{"formula": "ZrFeAl5", "sg": "#123", "xc": "r²SCAN", "absorption of a small sphere in water (400 to 700 nm) [μm²/μm³]": 14, "absorption of a small sphere in water (700 to 1350 nm) [μm²/μm³]": 5.8}
{"formula": "TbAlTeO6", "sg": "#149", "xc": "r²SCAN shifted to the HSE06 gap", "remark": "4f levels left out", "onset of direct absorption at 1 per μm [eV]": 5.77, "computed onset above band gap [eV]": 0.30, "onset of direct absorption at 10 per μm [eV]": 6.10, "direct absorption at 589 nm [per μm]": 0.00, "efficiency of an ideal solar cell 0.5 μm thick by direct absorption [%]": 0.0}